Computed values

* (011)-oriented orthorhombic Ho2NiSi3 surface (Fmmm), spin polarisation off: r2SCAN meta-GGA work function φ 3.3 eV